At the r2SCAN meta-GGA level, LiSi2N3 in Cc shows a density of 3.08 g/cm³ and a cohesive energy of 5.45 eV/atom.

According to DFT (PBE), FeCoSi in P3̄m1, trigonal has a density of 7.22 g/cm³, an energy above competing phases of 49 meV/atom, a cohesive energy of 5.23 eV/atom and a states at Fermi level of 0.45 per eV per atom.

According to DFT (PBE), Ba₄Au₃Tl in Im3̄m, cubic has a density of 8.16 g/cm³, an energy above competing phases of 52 meV/atom, a cohesive energy of 2.95 eV/atom and a states at Fermi level of 0.69 per eV per atom.

At the DFT (PBE) level, Fe₂RhSn in F4̄3m, cubic shows a density of 9.53 g/cm³, an energy above competing phases of 133 meV/atom, a cohesive energy of 4.77 eV/atom and a states at Fermi level of 0.46 per eV per atom.

At the r2SCAN+rVV10 level, TlPrAg2Te3 in R3m shows a density of 7.19 g/cm³ and an energy above competing phases of 49 meV/atom.

At the r2SCAN meta-GGA level, Ca₂VO₃Cl in P4/nmm, tetragonal shows a density of 3.55 g/cm³, an energy above competing phases of 41 meV/atom, a cohesive energy of 5.57 eV/atom and a states at Fermi level of 0.15 per eV per atom.

According to r2SCAN meta-GGA, Ba₂H₃PO₃(HPO₃)₂ in P1, triclinic has a density of 3.13 g/cm³, an energy above competing phases of 29 meV/atom and a cohesive energy of 4.78 eV/atom.

According to DFT (PBE), sodium yttrium sulfide (NaYS₂) in R3̄m, rhombohedral has a density of 3.18 g/cm³, an energy above competing phases of -144 meV/atom and a cohesive energy of 4.73 eV/atom.

At the DFT (PBE) level, PrNi₄Ge in Cmmm, orthorhombic shows a density of 8.37 g/cm³, an energy above competing phases of -22 meV/atom and a states at Fermi level of 0.76 per eV per atom.

At the r2SCAN+U level, Fe₁₁O₁₆ in P1, triclinic shows a density of 4.77 g/cm³ and an energy above competing phases of 90 meV/atom.

At the DFT (PBE) level, FeCoPt in Imm2, orthorhombic shows a density of 13.18 g/cm³, an energy above competing phases of 60 meV/atom, a cohesive energy of 5.25 eV/atom and a states at Fermi level of 0.94 per eV per atom.

According to DFT (PBE), Ti₃NbAl₂ in P3̄m1, trigonal has a density of 4.81 g/cm³, an energy above competing phases of -6 meV/atom, a cohesive energy of 5.27 eV/atom and a states at Fermi level of 1.06 per eV per atom.

According to r2SCAN+D4, sulfur tetrachloride (SCl₄) in R3m, rhombohedral has a density of 2.11 g/cm³ and an energy above competing phases of 45 meV/atom.

According to r2SCAN+rVV10, SrBiO₂Cl in Cmmm, orthorhombic has a density of 6.05 g/cm³, an energy above competing phases of 34 meV/atom and a cohesive energy of 4.56 eV/atom.

At the r2SCAN+U level, manganese(IV) oxyhydroxide (MnO(OH)₂) in Cc, monoclinic shows a density of 3.80 g/cm³. In experiments on MnO(OH)2 (amorphous), the density is 2.58 g/cm³.

According to r2SCAN meta-GGA, AgZnVO₄ in Pc, monoclinic has a density of 4.43 g/cm³ and a cohesive energy of 4.70 eV/atom.